Relaxed structures from a DFT study of WOF4 adsorbed on Si-terminated tetragonal WSi2(112) precovered with 5.6 I per nm²

They can include metastable forms and reference structures, such as a clean host or a free molecule. Learned potentials proposed many of the starting structures, and made any amorphous part.

A slab (F4I7OSi60W25), relaxed in rev-vdW-DF2 with the first 48 atoms held:
97
Lattice="12.8777 0 0 -3.2607 9.6582 0 0 0 27.5" pbc="T T F"
Si 3.079 3.092 6
Si 9.518 3.092 6
Si -0.154 6.311 6
Si 6.285 6.311 6
Si 3.051 9.531 6
Si 9.49 9.531 6
Si 5.51 2.3 6.67
Si 11.949 2.3 6.67
Si 2.276 5.519 6.67
Si 8.715 5.519 6.67
Si -0.957 8.739 6.67
Si 5.482 8.739 6.67
W 1.479 1.485 7.322
W 7.918 1.485 7.322
W 4.685 4.705 7.322
W 11.124 4.705 7.322
W 1.451 7.924 7.322
W 7.89 7.924 7.322
Si 3.887 0.671 7.973
Si 10.326 0.671 7.973
Si 0.654 3.89 7.973
Si 7.093 3.89 7.973
Si 3.86 7.109 7.973
Si 10.299 7.109 7.973
Si 3.085 3.098 8.643
Si 9.524 3.098 8.643
Si -0.148 6.317 8.643
Si 6.29 6.317 8.643
Si 3.057 9.537 8.643
Si 9.496 9.537 8.643
W 5.493 2.283 9.294
W 11.932 2.283 9.294
W 2.26 5.503 9.294
W 8.699 5.503 9.294
W -0.973 8.722 9.294
W 5.465 8.722 9.294
Si 1.462 1.468 9.946
Si 7.901 1.468 9.946
Si 4.668 4.688 9.946
Si 11.107 4.688 9.946
Si 1.435 7.907 9.946
Si 7.874 7.907 9.946
Si 3.893 0.676 10.616
Si 10.332 0.676 10.616
Si 0.66 3.896 10.616
Si 7.099 3.896 10.616
Si 3.866 7.115 10.616
Si 10.304 7.115 10.616
W -0.15 6.318 11.248
W 6.28 6.313 11.244
W 3.056 9.531 11.25
W 3.092 3.095 11.268
W 9.524 3.078 11.265
W 9.474 9.536 11.275
Si 5.519 2.3 11.896
Si 11.937 2.292 11.885
Si 2.279 5.509 11.882
Si 8.677 5.524 11.903
Si -0.941 8.738 11.876
Si 5.425 8.776 11.88
Si 4.697 4.71 12.675
Si 7.97 7.866 12.665
Si 7.885 1.443 12.817
Si 1.481 1.464 12.801
Si 11.118 4.677 12.763
Si 1.428 7.893 12.77
W 3.918 0.684 13.136
W 0.677 3.914 13.123
W 10.35 7.131 13.142
W 7.121 3.915 13.181
W 3.859 7.101 13.164
W 10.37 0.726 13.258
Si 9.517 3.056 13.848
Si 3.08 3.07 13.881
Si -0.182 6.267 13.864
Si 3.024 9.419 13.899
Si 9.518 9.473 13.882
Si 6.042 8.079 14.092
Si 5.718 2.148 14.501
Si -0.635 2.251 14.488
Si 9.046 5.371 14.486
Si 2.228 5.598 14.502
Si 5.964 5.771 14.525
Si -0.861 8.78 14.495
I 9.652 0.038 16.028
I 5.838 1.771 16.97
I -0.498 2.346 16.962
I 9.503 5.455 16.969
I 5.576 5.731 16.985
I 1.752 5.778 16.95
I -0.94 8.891 16.975
F 9.068 2.163 18.764
F 7.226 3.809 19.495
F 10.859 3.75 19.713
W 9.014 3.591 19.968
F 9.025 5.407 20.39
O 8.912 2.831 21.473

A slab (F4I7OSi60W25), relaxed in rev-vdW-DF2 with the first 48 atoms held:
97
Lattice="12.8777 0 0 -3.2607 9.6582 0 0 0 27.5" pbc="T T F"
Si 3.079 3.092 6
Si 9.518 3.092 6
Si -0.154 6.311 6
Si 6.285 6.311 6
Si 3.051 9.531 6
Si 9.49 9.531 6
Si 5.51 2.3 6.67
Si 11.949 2.3 6.67
Si 2.276 5.519 6.67
Si 8.715 5.519 6.67
Si -0.957 8.739 6.67
Si 5.482 8.739 6.67
W 1.479 1.485 7.322
W 7.918 1.485 7.322
W 4.685 4.705 7.322
W 11.124 4.705 7.322
W 1.451 7.924 7.322
W 7.89 7.924 7.322
Si 3.887 0.671 7.973
Si 10.326 0.671 7.973
Si 0.654 3.89 7.973
Si 7.093 3.89 7.973
Si 3.86 7.109 7.973
Si 10.299 7.109 7.973
Si 3.085 3.098 8.643
Si 9.524 3.098 8.643
Si -0.148 6.317 8.643
Si 6.29 6.317 8.643
Si 3.057 9.537 8.643
Si 9.496 9.537 8.643
W 5.493 2.283 9.294
W 11.932 2.283 9.294
W 2.26 5.503 9.294
W 8.699 5.503 9.294
W -0.973 8.722 9.294
W 5.465 8.722 9.294
Si 1.462 1.468 9.946
Si 7.901 1.468 9.946
Si 4.668 4.688 9.946
Si 11.107 4.688 9.946
Si 1.435 7.907 9.946
Si 7.874 7.907 9.946
Si 3.893 0.676 10.616
Si 10.332 0.676 10.616
Si 0.66 3.896 10.616
Si 7.099 3.896 10.616
Si 3.866 7.115 10.616
Si 10.304 7.115 10.616
W 6.281 6.313 11.242
W 3.092 3.095 11.27
W 9.524 3.078 11.261
W -0.15 6.318 11.25
W 3.056 9.53 11.251
W 9.474 9.536 11.274
Si 5.518 2.3 11.898
Si 11.937 2.292 11.882
Si 2.278 5.511 11.882
Si 8.679 5.523 11.907
Si -0.94 8.738 11.878
Si 5.425 8.775 11.876
Si 4.7 4.709 12.671
Si 7.971 7.865 12.665
Si 7.886 1.442 12.812
Si 1.479 1.465 12.805
Si 11.116 4.678 12.767
Si 1.428 7.893 12.774
W 3.918 0.685 13.14
W 0.675 3.913 13.122
W 10.35 7.131 13.142
W 7.123 3.914 13.176
W 3.86 7.099 13.164
W 10.368 0.726 13.257
Si 9.513 3.061 13.842
Si 3.086 3.067 13.887
Si -0.179 6.267 13.866
Si 3.024 9.417 13.899
Si 9.515 9.476 13.88
Si 6.04 8.081 14.088
Si 5.735 2.142 14.507
Si -0.661 2.265 14.481
Si 9.054 5.381 14.507
Si 2.256 5.555 14.493
Si 5.976 5.775 14.511
Si -0.878 8.792 14.5
I 9.66 0.035 16.03
I 5.859 1.778 16.982
I -0.529 2.377 16.95
I 9.396 5.293 16.967
I 5.518 5.733 16.954
I 1.689 5.881 16.964
I -1.005 8.91 16.977
F 2.591 2.712 18.777
F 0.488 3.891 19.691
F 4.06 4.639 19.654
W 2.319 4.075 20.018
F 1.949 5.85 20.453
O 2.494 3.307 21.512

A slab (F4I7OSi60W25), relaxed in rev-vdW-DF2 with the first 48 atoms held:
97
Lattice="12.8777 0 0 -3.2607 9.6582 0 0 0 27.5" pbc="T T F"
Si 3.079 3.092 6
Si 9.518 3.092 6
Si -0.154 6.311 6
Si 6.285 6.311 6
Si 3.051 9.531 6
Si 9.49 9.531 6
Si 5.51 2.3 6.67
Si 11.949 2.3 6.67
Si 2.276 5.519 6.67
Si 8.715 5.519 6.67
Si -0.957 8.739 6.67
Si 5.482 8.739 6.67
W 1.479 1.485 7.322
W 7.918 1.485 7.322
W 4.685 4.705 7.322
W 11.124 4.705 7.322
W 1.451 7.924 7.322
W 7.89 7.924 7.322
Si 3.887 0.671 7.973
Si 10.326 0.671 7.973
Si 0.654 3.89 7.973
Si 7.093 3.89 7.973
Si 3.86 7.109 7.973
Si 10.299 7.109 7.973
Si 3.085 3.098 8.643
Si 9.524 3.098 8.643
Si -0.148 6.317 8.643
Si 6.29 6.317 8.643
Si 3.057 9.537 8.643
Si 9.496 9.537 8.643
W 5.493 2.283 9.294
W 11.932 2.283 9.294
W 2.26 5.503 9.294
W 8.699 5.503 9.294
W -0.973 8.722 9.294
W 5.465 8.722 9.294
Si 1.462 1.468 9.946
Si 7.901 1.468 9.946
Si 4.668 4.688 9.946
Si 11.107 4.688 9.946
Si 1.435 7.907 9.946
Si 7.874 7.907 9.946
Si 3.893 0.676 10.616
Si 10.332 0.676 10.616
Si 0.66 3.896 10.616
Si 7.099 3.896 10.616
Si 3.866 7.115 10.616
Si 10.304 7.115 10.616
W 3.083 3.091 11.274
W 9.52 3.1 11.252
W -0.164 6.318 11.284
W 6.286 6.317 11.258
W 3.057 9.53 11.259
W 9.496 9.531 11.283
Si 5.518 2.295 11.874
Si 11.931 2.305 11.885
Si 2.277 5.532 11.886
Si 8.72 5.521 11.883
Si 5.49 8.737 11.881
Si -0.965 8.713 11.996
Si 1.453 1.509 12.602
Si 4.681 4.684 12.731
Si 7.899 1.455 12.758
Si 11.086 4.676 12.806
Si 7.85 7.903 12.756
Si 1.45 7.951 12.797
W 0.681 3.881 13.139
W 7.109 3.902 13.133
W 3.894 7.133 13.142
W 3.925 0.737 13.159
W 10.364 0.696 13.158
W 10.245 7.103 13.188
Si 0.07 6.171 13.83
Si 3.054 3.076 13.88
Si 9.434 3.07 13.867
Si 6.195 6.29 13.869
Si 3.022 9.504 13.878
Si 9.456 9.485 13.912
Si 5.613 2.341 14.492
Si 11.829 2.516 14.498
Si 2.521 5.428 14.52
Si 8.509 5.709 14.477
Si 5.458 8.903 14.507
Si 2.102 0.291 14.782
I -1.28 7.06 15.779
I 11.323 2.851 16.938
I 5.741 2.329 16.971
I 2.382 5.506 17.009
I 8.224 5.573 17.015
I 5.341 8.824 16.982
I 1.957 1.181 17.096
F 8.806 8.925 17.882
F -2.096 7.511 18.755
W 9.068 7.895 19.415
F 7.215 7.738 19.561
F 9.18 6.264 20.313
O 9.414 9.047 20.602

A slab (F4I7OSi60W25), relaxed in rev-vdW-DF2 with the first 48 atoms held:
97
Lattice="12.8777 0 0 -3.2607 9.6582 0 0 0 27.5" pbc="T T F"
Si 3.079 3.092 6
Si 9.518 3.092 6
Si -0.154 6.311 6
Si 6.285 6.311 6
Si 3.051 9.531 6
Si 9.49 9.531 6
Si 5.51 2.3 6.67
Si 11.949 2.3 6.67
Si 2.276 5.519 6.67
Si 8.715 5.519 6.67
Si -0.957 8.739 6.67
Si 5.482 8.739 6.67
W 1.479 1.485 7.322
W 7.918 1.485 7.322
W 4.685 4.705 7.322
W 11.124 4.705 7.322
W 1.451 7.924 7.322
W 7.89 7.924 7.322
Si 3.887 0.671 7.973
Si 10.326 0.671 7.973
Si 0.654 3.89 7.973
Si 7.093 3.89 7.973
Si 3.86 7.109 7.973
Si 10.299 7.109 7.973
Si 3.085 3.098 8.643
Si 9.524 3.098 8.643
Si -0.148 6.317 8.643
Si 6.29 6.317 8.643
Si 3.057 9.537 8.643
Si 9.496 9.537 8.643
W 5.493 2.283 9.294
W 11.932 2.283 9.294
W 2.26 5.503 9.294
W 8.699 5.503 9.294
W -0.973 8.722 9.294
W 5.465 8.722 9.294
Si 1.462 1.468 9.946
Si 7.901 1.468 9.946
Si 4.668 4.688 9.946
Si 11.107 4.688 9.946
Si 1.435 7.907 9.946
Si 7.874 7.907 9.946
Si 3.893 0.676 10.616
Si 10.332 0.676 10.616
Si 0.66 3.896 10.616
Si 7.099 3.896 10.616
Si 3.866 7.115 10.616
Si 10.304 7.115 10.616
W 3.083 3.09 11.274
W 9.52 3.101 11.25
W -0.162 6.319 11.289
W 6.283 6.317 11.256
W 3.057 9.529 11.265
W 9.496 9.531 11.278
Si 5.518 2.294 11.876
Si 11.932 2.307 11.882
Si 2.28 5.531 11.887
Si 8.717 5.521 11.883
Si 5.49 8.737 11.879
Si -0.965 8.714 11.994
Si 1.451 1.505 12.607
Si 4.682 4.684 12.727
Si 7.899 1.454 12.763
Si 11.086 4.675 12.8
Si 7.849 7.898 12.763
Si 1.454 7.96 12.789
W 0.684 3.879 13.138
W 7.108 3.903 13.133
W 3.924 0.738 13.167
W 10.366 0.698 13.152
W 3.894 7.135 13.153
W 10.244 7.102 13.179
Si 0.09 6.169 13.832
Si 3.054 3.074 13.876
Si 9.433 3.074 13.865
Si 6.197 6.287 13.866
Si 3.025 9.506 13.892
Si 9.455 9.486 13.902
Si 5.617 2.342 14.497
Si 11.827 2.522 14.494
Si 2.527 5.42 14.517
Si 8.504 5.715 14.492
Si 5.481 8.896 14.499
Si 2.093 0.256 14.775
I -1.305 7.024 15.752
I 11.291 2.9 16.927
I 5.698 2.407 16.977
I 8.27 5.796 16.988
I 5.457 8.884 16.973
I 1.822 1.006 17.136
I 2.397 5.207 17.06
F 1.643 8.588 17.404
F -0.182 7.192 18.607
W 1.505 7.843 19.111
F 3.362 7.879 19.244
O 1.073 9.159 20.08
F 1.558 6.394 20.285
